First-principles data

According to PET-MAD-S 1.6 (machine-learned potential), stannite Cu$_{2}$ZnSiTe$_{4}$ (I$\bar{4}$2m, tetragonal) (+3% uniaxial strain parallel to [110]) has a strain-induced change in total energy of 4.733 meV per atom and a uniaxial stress (tension positive) of 1.909 GPa. According to PET-OMat-S (machine-learned potential), scheelite-type samarium arsenate (biaxial ε$_{∥}$ = -0.8%, (001) plane) has a strain-induced change in total energy of 1.361 meV per atom and an average in-plane stress (σ$_{xx}$ + σ$_{yy}$)/2 (tensile > 0) of -2.175 GPa. At the PET-MAD-S 1.6+D3(BJ) (machine-learned potential) level, Cd6 S2 Se1 Te3 (P3m1, trigonal) (ε$_{biax}$ = -2.4% in the (10$\bar{1}$0) plane, all other strains zero) shows a strain-induced change in total energy of 11.98 meV per atom and an average in-plane stress (σ$_{xx}$ + σ$_{yy}$)/2 (tensile > 0) of -2.795 GPa. At the PBEsol level, Be4 Cd2 Se3 Te3 (P3m1, trigonal) (ε$_{biax}$ = +2.4% in the (0001) plane, all other strains zero) shows a strain-induced change in total energy of 9.561 meV per atom and an average in-plane stress (σ$_{xx}$ + σ$_{yy}$)/2 (tensile > 0) of 2.745 GPa. At the PET-MAD-S 1.6 (machine-learned potential) level, 2H-strontium nickelate (biaxial ε$_{∥}$ = +2.4%, (11$\bar{2}$0) plane) shows a strain-induced change in total energy of 10.66 meV per atom and an average in-plane stress (σ$_{xx}$ + σ$_{yy}$)/2 (tensile > 0) of 5.691 GPa. At the CHGNet 0.3.0 (machine-learned potential) level, F6 Hf1 Nb1 (Fm$\bar{3}$m, cubic) (biaxial ε$_{∥}$ = +0.5%, (111) plane) shows a strain-induced change in total energy of 0.066 meV per atom and an average in-plane stress (σ$_{xx}$ + σ$_{yy}$)/2 (tensile > 0) of 0.104 GPa. At the SG4 level, Ge4 Se1 Te3 (Cm, monoclinic) (biaxial ε$_{∥}$ = -2.4%, (001) plane) shows a strain-induced change in total energy of 5.433 meV per atom and an average in-plane stress (σ$_{xx}$ + σ$_{yy}$)/2 (tensile > 0) of -1.694 GPa. At the SevenNet-l3i5 (machine-learned potential) level, Ni3N (P6322) (+1% biaxial strain in the (10-10) plane) shows a strain-induced change in total energy of 0.883 meV per atom and an average in-plane stress (σ$_{xx}$ + σ$_{yy}$)/2 (tensile > 0) of 1.423 GPa.